Calculated properties

## YScN2 (P-1)
PBE results
remark: doubtful: the gap is so narrow that the bands may be crossed or inverted
calculated band gap: 0.1 eV

## FeNi (Pm-3m), using the FePd cell parameters
WC results
magnetic moment per atom: 1.9 μB per atom
measured: unstrained Fe0.5Ni0.5 (alloy, Fm-3m): saturation moment per atom = 1.56 μB (single crystal, 300 K, disordered, volume magnetization)

## D022 titanium trialuminide
SevenNet-0 (machine-learned potential) results
minimum optical phonon frequency ω_min at the Γ point (imaginary modes negative): 140.0 1/cm

## NbW (R-3m)
PBE results
density of states N(E) averaged over approximately EF ± 0.2 eV: 1.156 states/eV per atom
energy relative to the P21/m phase: 461.1 meV per atom